First-principles data

Formula, Symmetry, Case, Theory, Remark, Result, lab value
F2 Ir2 Se1 Te1, "P3m1, No. 156", 2 + 2 superlattice, rev-vdW-DF2, -, calculated electronic band gap 0.63 eV, -
Nb1 Pd1, "P4/nmm, No. 129", -, HSE12+SOC, -, calculated electronic band gap 0.00 eV, -
Ca1 Si4 U1, "Pmma, No. 51", 2 + 2 superlattice, optB86b-vdW, not the ground state; doubtful: it includes the strain energy of another functional's geometry, heat of formation -0.31 eV per atom, -
In1 Sb2 Se1, -, "nanosheet, two layers, parallel, Sb over Sb", HSE03, doubtful, work function 5.30 eV, -
Al1 Ga1 Ni2 Pd2 Pt2, "Pmmm, No. 47", 2 + 2 superlattice, DFT-r2SCAN, -, net magnetic moment μ 0.21 μ_B/atom, -
C1 Cd1 Ti2, "R-3m, No. 166", -, WC, -, DOS near E_F (about ±0.4 eV) 0.550 states/eV per atom, -
Cd1 P2 Sb2 Zn1, "Pm, No. 6", 2 + 2 superlattice, DFT-PBEsol, -, DOS near E_F (about ±0.4 eV) 0.345 states/eV per atom, -
Al2 Cr5 Mo1, "P-4m2, No. 115", -, DFT-PBEsol, -, mean atomic volume 12.3 A^3/atom, -
CoPdMnNi, R-3m, 2 + 2 superlattice, DFT-PBEsol, -, net magnetic moment μ 0.84 μ_B/atom, -
As1 La2 P1 Pd4 Sb2, "P21/m, No. 11", 2 + 2 superlattice, DFT-PBEsol, -, mean atomic volume 20.3 A^3/atom, -
Au1 Ni2 Pd2, "Pmmm, No. 47", 1 + 1 superlattice, DFT-r2SCAN, -, DOS near E_F (about ±0.4 eV) 0.969 states/eV per atom; spin polarization P close to the Fermi level -66.49 %; largest atomic spin magnetic moment 0.943 μ_B, -
Pb1 Ti3, "Pm-3n, No. 223", -, HSE03, "doubtful: the cells may be in different spin or electronic states, so their differences needn't come from the stated change", mean atomic volume 18.7 A^3/atom, -
Co1 La2 Rh1 Sr2, "C2/m, No. 12", 2 + 2 superlattice, DFT-r2SCAN, -, mean atomic volume 32.6 A^3/atom, -
As1 Gd1 O4, "I41/amd, No. 141", -, DFT-HSE06, doubtful, directionally averaged hole effective mass (harmonic mean) 1.883 m_0, -
As2 Ba1 Co1 Rh1, "I-4m2, No. 119", -, OFR2, -, DOS near E_F (about ±0.4 eV) 0.778 states/eV per atom, -
Bi1 Cs2 S4 Sb1, "R3m, No. 160", 1 + 1 superlattice, r²SCAN+rVV10, doubtful: it includes the strain energy of another functional's geometry, heat of formation -0.89 eV per atom, -
As1 Co2 Te2, -, "nanosheet, two layers, turned 180°, Te over Te", DFT (LDA), -, work function 4.81 eV, -
Ca1 Ge2 N2 Sr1, "P4mm, No. 99", 1 + 1 superlattice, DFT-PBEsol, -, bulk elastic modulus 80 GPa, -
V1 W3, "Immm, No. 71", -, OFR2, doubtful: it includes the strain energy of another functional's geometry, heat of formation -0.09 eV per atom, -
beta-SiC, -, -, QSGW, -, calculated electronic band gap 2.53 eV, "band gap 2.4 eV (3C, 300 K)"
Cu1 Ir1 Ti4, "P4/mmm, No. 123", -, DFT-PBEsol, -, mean atomic volume 15.0 A^3/atom, -
As1 Hg1 P1, "I212121, No. 24", -, DFT-HSE06, -, DOS near E_F (about ±0.4 eV) 0.068 states/eV per atom, -
A15 V3Ga, Pm-3n, -, OFR2, -, DOS near E_F (about ±0.4 eV) 1.353 states/eV per atom; spin polarization P close to the Fermi level -8.02 %; largest atomic spin magnetic moment 0.301 μ_B, -
Hf1 O2, "Pmn21, No. 31", -, DFT-r2SCAN, doubtful, directionally averaged hole effective mass (harmonic mean) 3.193 m_0, -